CH3NH_ads → CH2NH_ads + H_ads on silicon-terminated TiSi2(111) with the C54 structure by harmonic transition-state theory on optB88-vdW//rev-vdW-DF2 (remark: the same calculation in rev-vdW-DF2 missed its lab check on barriers) -> log₁₀ of the forward rate constant k_f (s⁻¹) at 200 °C -0.3, log₁₀ of the forward rate constant k_f (s⁻¹) at 300 °C 2.0, log₁₀ of the forward rate constant k_f (s⁻¹) at 400 °C 3.5, log10 k_b (s⁻¹ per site, unit coverages) at 300 °C 4.4
the reaction cyclo[C(CH2CH3)CH2CH2CHCHCH]* → cyclo[C(CH2CH3)CH2CHCHCHCH]* + H* on Ru(10-15) by harmonic transition-state theory on rev-vdW-DF2 (remark: this method missed its lab check on barriers) -> log₁₀ of the forward rate constant k_f (s⁻¹) at 200 °C 11.3, log₁₀ of the forward rate constant k_f (s⁻¹) at 300 °C 11.5, log₁₀ of the forward rate constant k_f (s⁻¹) at 400 °C 11.7, log10 k_b (s⁻¹ per site, unit coverages) at 300 °C 7.1, log10 γ at 300 °C, γ = reaction probability per gas-surface collision 0.0